Simulation summary

| Crystal | Space group | System | Functional | Remark | Result |
|---|---|---|---|---|---|
| C at the Mo(001)/TiN(001) coincidence interface | - | 0.79 nm² of interface per solute atom, surface cell ratio 8:9, relative rotation 45°, residual TiN strain -0.7% / -0.7% | r2SCAN meta-GGA | not checked against measurements; an idealized interface, with no sites tried inside the TiN | free-surface segregation energy from an interstitial site in bulk Mo (negative if bound), solute on the TiN fracture surface 0.66 eV |
| polar orthorhombic (Pca21) ZrO2 with Sc on 6.25% of the cation sites and F on 3.12% of the anion sites | - | stress-free, one quasi-random Zr30Sc2O62F2 cell, uniform polarization reversal with oxygen crossing the cation planes, through Pbcm | r2SCAN+rVV10 | - | volume per cation site (TS) 33.11 Å³; calculated energy band gap (at the transition state) 4.51 eV |
| amorphous In-Ga-Zn oxide (In:Ga:Zn = 2:2:1) | - | O atom (bonded to 1 In and 2 Ga; 2.62 Å from the defect) at interstitial H (charge +1; as a hydroxyl; nearest metals Ga at 2.4 Å, Zn at 2.5 Å, Ga at 2.5 Å, Ga at 2.8 Å and In at 2.9 Å) | r2SCAN meta-GGA | not checked against measurements; a learned potential made the glass; includes a lasting rearrangement of the glass; without the cell's charged background, about 0.2 eV higher per unit of positive charge; with the core hole its sign may differ | initial-state O 1s core-level shift (CLS) from the mean O binding energy in the defect-free film -0.05 eV; O 1s binding energy shift without final-state effects, relative to the same atom in the absence of the defect -0.50 eV |
| amorphous InGaZnO4 of low density (4.75 g/cm³) | - | O atom (bonded to 1 In and 2 Zn at 1.87 to 2.05 Å), defect-free, quenched sample 3 | r2SCAN with semicore states | such values missed their lab check; a learned potential made the glass | ¹⁷O C_Q 5.14 MHz |
| Ru(0001) (clean surface) | - | reaction Hf(NMe2)4 → C8H23HfN4* + H* (by C-H scission; Hf(NMe2)4 = tetrakis(dimethylamido)hafnium) at a full inhibitor layer of HCOOH (bound by HCOOH → CHO2* + ½ H2; 7.6 per nm²), 1.57 nm² surface unit cell, gas-phase pressure of 10 Pa | transition-state theory on optB88-vdW//r2SCAN+rVV10 | not checked against measurements; the inhibitors move aside, over an unknown barrier; with estimated vibrations | activation energy for reaction out of the adsorbed state from the Arrhenius equation at 250 °C 0.95 eV; log10(k/s⁻¹) from the adsorbed state at 250 °C -0.6; log10(k_−1/s⁻¹) for the reverse step at 250 °C 4.7; log10 of the reaction probability at 250 °C -10.0 |
| ZnO (zinc oxide) | - | lithium replacing zinc, ground-state structure at each charge state q | HSE06 hybrid DFT | not checked against measurements | relaxation volume ΔV$_{rel}$ of the -1 charge state, Fermi energy at the valence band edge -3.4 Å³; relaxation volume ΔV$_{rel}$ of the -1 charge state, Fermi energy at the conduction band edge -6.0 Å³; slope of defect formation energy vs. (001) biaxial tensile strain, charge state -1, Fermi level at VBM 41 meV/%; strain coefficient of the formation energy for uniaxial stress along [100], tension positive, charge state q = -1, E$_{F}$ = VBM 12 meV/% |
| Cu(111) (clean surface) | - | reaction [C6H13S]* + HfCl4 → Cl* + [C6H13S]HfCl3 at a full inhibitor layer of hexanethiol (bound by HexSH → C6H13S* + ½ H2; 6.1 per nm²), 1.48 nm² surface unit cell, gas-phase pressure of 10 Pa | transition-state theory on optB88-vdW//r2SCAN+rVV10 | not checked against measurements; from a constrained structure, not a true saddle; the final products' energy is unknown; with estimated vibrations | log10 of the site-normalised net rate (s⁻¹) at 150 °C, parallel reactions not considered -40.9; log10 of the site-normalised net rate (s⁻¹) at 250 °C, parallel reactions not considered -33.1; log10 of the site-normalised net rate (s⁻¹) at 350 °C, parallel reactions not considered -27.7 |
| hydroxylated monoclinic-phase ZrO$_{2}$ ($\bar{1}$11), bridging OH site density 4.5 per nm² | - | reaction O-H* + O-Zr(NMe2)3* → (O)2Zr(NMe2)2* + HNMe2 (later ligand exchange; following O-H* + Zr(NMe2)4 → O-Zr(NMe2)3* + HNMe2; the grafted Zr is bonded to two O of the surface), 1.33 nm² simulation cell | rev-vdW-DF2//r2SCAN+rVV10 | r2SCAN+rVV10 missed its lab check on barriers; other bonds change too | ΔE‡_overall, largest rise from any state to a subsequent one, desorption step included 1.33 eV |
| alpha-quartz SiO2 | P3221 | C on O's site next to interstitial Cu, charge +1, spin 1, about C1 symmetry, nucleus: Si with 3 O at 1.61 to 1.62 Å and 1 C at 1.79 Å, 1.79 Å from the atom with the most spin | DD-PBE0 on HSE06 geometries | the ground state is unsure; the isotropic part lacks core polarization | isotropic hyperfine constant a(²⁹Si) 25.8 MHz; ²⁹Si anisotropic HFCC A$_{aniso}$ (A∥ = A$_{iso}$ + 2A_aniso) -1.04 MHz |
| Si$_{2}$N$_{2}$O with an amorphous structure | - | reaction Si-N + HF → Si-F + H-N of one molecule with one Si-N bond, one representative bond, length 1.75 Å, reacting Si center with 1 O and 3 N neighbors, departing N with 3 Si at 87° and 134° relative to the bond | PBE0-D3(BJ) on r2SCAN+rVV10 geometries | the same calculation in r2SCAN+rVV10 missed its lab check on reaction energies; a learned potential made the glass; other bonds change too | product-state energy with the free molecule plus empty glass as the zero of energy (negative = more stable) 0.61 eV |
| amorphous InZnO_x (In/Zn = 1/5) | - | 10 non-hydroxyl O atoms (those within 4 Å of the defect) at interstitial H (charge -1; as a hydroxyl; nearest metals Zn at 2.4 Å, Zn at 2.5 Å, Zn at 2.5 Å, Zn at 2.5 Å and Zn at 2.6 Å) | r2SCAN meta-GGA | not checked against measurements; a learned potential made the glass; it may ionize in a larger cell; metals trap two of the electrons, and in HSE06 such forms are almost never as stable as charge +1; without the cell's charged background, about 0.2 eV higher per unit of positive charge | average initial-state O 1s core-level binding energy shift relative to the same atoms in the defect-free structure -0.07 eV |
| Si | Fd-3m | ordered alloy with Ge on 1 of 8 Si sites, neutral Si7Ge cell of symmetry P-43m, in tension along [111], other stresses relaxed | r2SCAN meta-GGA | - | [1$\bar{1}$0] lateral strain at a longitudinal tensile strain of 15% -1.4 %; [1$\bar{1}$0] lateral strain at a longitudinal tensile strain of 17.5% -1.5 %; [1$\bar{1}$0] lateral strain at a longitudinal tensile strain of 18.8% -1.6 %; [1$\bar{1}$0] lateral strain at a longitudinal tensile strain of 20% -1.7 %; [1$\bar{1}$0] lateral strain at a longitudinal tensile strain of 21.2% -1.6 %; [1$\bar{1}$0] lateral strain at a longitudinal tensile strain of 22.5% -1.7 % |
| amorphous Al2O3 with 7.2 OH per nm² | - | O atom (in C2F3O2; bonded to C; accepting 2 H bonds from O) of reacted CF3COOH (split into C2F3O2 (on Al) and H (on O)), coverage 0.90 per nm² | PBEsol ΔSCF on r2SCAN+rVV10 geometries | not checked against measurements; one small patch, and a learned potential made the glass; the surface is metastable, as it has a lower form; other products may be lower | chemical shift ΔE$_{b}$ of the oxygen 1s binding energy relative to oxygen bonded to carbon in CF$_{3}$COOH vapour -1.70 eV |
| [VF(H$_{2}$O)$_{5}$]⁺(aq) | - | octahedral coordination, spin quartet | ωB97M-V/SMD//B3LYP-D4 with no outer waters | - | highest occupied molecular orbital (HOMO) energy -7.191 eV; ε$_{LUMO}$ (orbital may be diffuse) 0.440 eV; continuum solvation energy -355.1 kJ/mol; dipole moment about the center of mass 8.71 D |
| decomposition of surface-bound CH$_{3}$C(CH$_{2}$)(CH$_{3}$)N to surface-bound CH$_{3}$C(CH$_{2}$)CH$_{3}$ and nitrogen adatom on Mo(110) | - | - | rev-vdW-DF2 | - | C-N bond length in the transition state (breaking bond) 2.00 Å; magnitude of the TS imaginary frequency with the slab atoms held fixed 383 cm^-1; transition-state net Bader charge of the adsorbate -1.34 e; ΔZPE‡ (forward) -0.08 eV |
| the aqueous cleavage of the Si-Ge bond of SiH3-GeH3 (a cluster model of SiGe) by OH⁻ | - | 3 further explicit waters, etchant at 1 mol/L, associative path | PBE0-D3(BJ)/SMD//B3LYP-D4 | this method missed its lab check | ΔG$_{RC}$ relative to isolated reactants (T = 25 °C) 31.7 kJ/mol; relative Gibbs energy of TS1 (Si-O formation, 25 °C, separated reactants taken as zero) 55.5 kJ/mol; Gibbs energy change from the separated reactants to the first intermediate (adduct) at 25 °C 23.6 kJ/mol; G(INT2) − G(separated reactants) at 25 °C (bond broken, new group on the center) 15.1 kJ/mol; ΔG(TS3, H transfer) vs. separated reactants at 25 °C 17.1 kJ/mol; ΔG(separated reactants → product complex) at 25 °C -50.5 kJ/mol |
| B$_{2}$H$_{6}$ adsorbate on NH$_{2}$/NH-terminated β-Si$_{3}$N$_{4}$(0001) (6.0 NH$_{2}$ nm⁻², 6.0 NH nm⁻²) | - | molecular adsorption, coverage 0.67 nm⁻² | HSE06-D3//r2SCAN+rVV10 | not checked against measurements | electronic adsorption energy ΔE$_{ads}$, exothermic negative -0.35 eV |
| brookite cell of 8 TiO$_{2}$ units with silicon on 1 of its titanium sites | - | relaxed to zero stress | GGA-PBEsol | the same calculation in r2SCAN+rVV10 missed its lab check; these methods wrongly put other TiO2 phases below rutile; the brookite cell's phonons weren't tested | energy relative to rutile -41.8 meV per formula unit |
| amorphous phase of In-Ga-Zn-O with 1:3:2 cation stoichiometry | - | O atom (neighbours Zn at 1.86 Å (which has 2 O), Ga at 1.87 Å (5 O), Zn at 1.97 Å (4 O); 1.79 Å from the defect) at an O vacancy holding one H (charge 0; as H on metal; the missing O was bonded to 2 Ga and 1 Zn; nearest metals Zn at 1.4 Å, Ga at 1.9 Å, Ga at 2.3 Å, Zn at 3.1 Å and Zn at 3.7 Å) | HSE06 on r2SCAN geometries | a learned potential made the glass; this form is never the stable one in HSE06 | atomic s spin population ρ$_{s}$ in the PAW sphere 0.004 electrons; p spin population ρ$_{p}$ inside the atom's PAW sphere 0.066 electrons |
| Cl-covered monoclinic HfO$_{2}$($\bar{1}$11), 9.2 Cl atoms/nm² | - | reaction Hf* + NMe3(g) → Hf(NMe3)* at a top Hf atom (originally bonded to 4 O and 3 Cl), in-plane supercell area: 1.31 nm2 | rev-vdW-DF2//r2SCAN+rVV10 | not checked against measurements; includes the strain of a crowded layer; may include a rearrangement of the surface | reaction energy of the ligand's uptake -1.64 eV |
| bare Ru(0001) versus amorphous Al2O3 with 7.2 OH per nm² | - | initial uptake of isopropoxodimethylaluminium after the inhibitor acetic acid (100 Pa; a full layer wherever it stays), precursor at 10 Pa | transition-state theory on optB88-vdW//r2SCAN+rVV10 (no better than guessing on published processes) | r2SCAN+rVV10 missed its lab check on sticking probabilities; first steps on ideal surfaces, not a film's selectivity; one patch of a glass that a learned potential made; the limits are for a further step that takes 1 s or no time; the slab has a lower form; this approach missed its lab check on selectivity; uptake on Al2O3 may be too low; uptake on Ru(0001) may be too low | lower bound on the base-10 logarithm of the uptake rate on Ru(0001) relative to Al$_{2}$O$_{3}$ at 150 °C 4.8; upper estimate of log10 of the uptake rate on Ru(0001) relative to Al$_{2}$O$_{3}$ at 150 °C 6.0 |
| isolated neutral Li–In diatomic system | - | lowest-energy state found, zero impact parameter, as a function of c.m. collision energy | scalar-relativistic PBE0 | not checked against measurements | r$_{min}$(E = 1 eV) 1.910 Å; r$_{min}$(E = 3 eV) 1.651 Å; r$_{min}$(E = 10 eV) 1.313 Å; r$_{min}$(E = 30 eV) 1.023 Å; r$_{min}$(E = 100 eV) 0.749 Å; r$_{min}$(E = 300 eV) 0.519 Å |
| *AlBrCl3 → *AlCl3 + *Br on the Al/Sc-terminated Al3Sc(111) facet | - | - | RPBE//rev-vdW-DF2 | this method puts whole depositions too far uphill | reaction energy E$_{rxn}$, non-interacting separate adsorbates -0.53 eV |
| decomposition of surface-bound CH$_{3}$C(CH)OH to surface-bound CH$_{3}$C(C)OH and hydrogen adatom on Rh(211) | - | - | RPBE//rev-vdW-DF2 | not checked against measurements | reaction energy E$_{rxn}$, non-interacting separate adsorbates 0.03 eV |